First-principles data

We ran rev-vdW-DF2 on dissociation of adsorbed SiCl3N(CH3)2 into SiCl2N(CH3)2* and Cl* on Si-terminated Mo5Si3(110) (remark: the saddle is mainly another motion than the bond's breaking) and found that its d(Si–Cl) at the transition state for the bond being cleaved is 2.15 Å, its imaginary frequency of the transition state (magnitude, rigid slab) is 96 cm⁻¹, its net atomic Bader charges summed over the adsorbate in the transition state is -0.13 e and its change in forward activation energy on including zero-point energy is -0.01 eV.
When the reaction Si2Cl6* → SiCl2SiCl3* + Cl* on Ni/Si-terminated NiSi(111) precovered with 6.9 CO per nm² (1.16 nm² cell) is calculated with rev-vdW-DF2 (remark: the surface itself rearranges; the barrier may be too low, as DFT didn't follow the whole path), the d(Si–Cl) at the transition state for the bond being cleaved is 3.17 Å, the imaginary frequency of the transition state (magnitude, rigid slab) is 16 cm⁻¹, the net atomic Bader charges summed over the adsorbate in the transition state is -0.60 e and the change in forward activation energy on including zero-point energy is -0.04 eV.
When the reaction SiH2Cl2* → SiH2Cl* + Cl* on Si-terminated Mo3Si(110) precovered with 3.7 N(CH3)2 per nm² (1.35 nm² cell) is calculated with rev-vdW-DF2 (remark: the layer rearranges into a higher form than its reference, and a lower one may exist; the search may have missed a lower arrangement of the layer), the d(Si–Cl) at the transition state for the bond being cleaved is 2.72 Å, the imaginary frequency of the transition state (magnitude, rigid slab) is 79 cm⁻¹, the net atomic Bader charges summed over the adsorbate in the transition state is -0.95 e and the change in forward activation energy on including zero-point energy is -0.02 eV.
We ran rev-vdW-DF2 on the dissociation Si2Cl6* → SiCl2SiCl3* + Cl* on the Ni-terminated δ-Ni2Si(100) surface (axis setting b < a < c) precovered with 22.9 Ni atoms per nm² (simulation cell of 1.05 nm² in the surface plane) (remark: the saddle is mainly another motion than the bond's breaking) and found that its d(Si–Cl) at the transition state for the bond being cleaved is 2.08 Å, its imaginary frequency of the transition state (magnitude, rigid slab) is 55 cm⁻¹, its net atomic Bader charges summed over the adsorbate in the transition state is -0.15 e and its change in forward activation energy on including zero-point energy is -0.01 eV.